Cu2InAlTe4 [I-42m], (100) surface, 12.2 Å film; DFT (PBEsol); surface energy: 0.55 J/m²
tetragonal SrPd4Si4(101) [I4/m, tetragonal], 8.0 Å film; mBEEF (remark: doubtful: it includes the strain energy of another functional's geometry); surface energy: 1.27 J/m²
tetragonal Y5Pd4In(110) [P4/mmm, tetragonal], 7.4 Å film; MACE-MPA-0 (machine-learned potential); surface energy: 0.85 J/m²
rhombohedral barium bismuthate(10-10) [R-3, rhombohedral], 7.1 Å film; AM05 (remark: doubtful: it includes the strain energy of another functional's geometry); surface energy: 0.75 J/m²